DFT results

## diamond cubic Si (Fd-3m), Au on Si's site next to Se on Si's site, charge +1, spin 1, about C3v symmetry, nucleus: Si with 4 Si at 2.35 to 2.36 Å, 5.84 Å from the atom with the most spin, mean of 3 alike
r2SCAN on HSE06 geometries results
remark: the ground state is unsure; the isotropic part lacks core polarization
²⁹Si isotropic hyperfine coupling constant: -6.87 MHz
²⁹Si anisotropic hyperfine parameter b (with A∥ = a + 2b): -1.49 MHz

## amorphous Ga2O3, Ga atom (bonded to 6 O; to 5 O without the defect; 3.98 Å from the defect) at an O vacancy with one H 2.3 Å away (charge -1; as H on metal; the missing O was bonded to 3 Ga; the metals nearest to the vacant site are Ga at 1.0 Å, Ga at 1.7 Å, Ga at 3.0 Å, Ga at 3.5 Å and Ga at 3.6 Å)
r²SCAN results
remark: such values missed their lab check; a learned potential made the glass; metals trap two of the electrons; includes a lasting rearrangement of the glass
⁷¹Ga C_Q: 15.8 MHz
asymmetry parameter of the nuclear quadrupole interaction: 0.49

## 16-formula-unit rock-salt MgO supercell with 1 Ti_Mg and 1 V_Mg, lowest arrangement found, stress-free, space group I4/mmm
r2SCAN+rVV10 results
remark: not checked against measurements
proportion of the valence band edge derived from oxygen states: 0.96
proportion of the conduction band edge derived from titanium states: 0.86
proportion of the conduction band edge derived from oxygen states: 0.13

## AlGa₇As₈ (F4̄3m), substitutional iridium impurity at the aluminum site, an ordered alloy
DD-RSH-CAM results
remark: a lower state may be missing; unreliable, as a larger cell changes the relaxation energy greatly
Franck–Condon relaxation energy on hole trapping by the -1 charge state: 0.13 eV
mean phonon energy E_ph for capture of a hole by the -1 charge state: 25 meV